Q: What does r2SCAN ΔSCF on r2SCAN+rVV10 geometries give for a Sn atom (bonded to 4 Cl, and to O of the surface) of intact adsorbed SnCl4 on TMS-functionalized α-cristobalite SiO2(101) with 2.4 O-TMS and 2.4 OH per nm² (coverage 0.61 × 10¹⁴ cm⁻²) (remark: its lab check passed, but had no case like this; one of several forms of this termination; its calibration, in a metal, may not carry over; less sure, as electrons probably drifted into a level that the hole pulls down)?
A: The EB(Sn 3d5/2) (adsorbate-free surface E_vac = 0, calibrated to one experimental line) is 493.25 eV.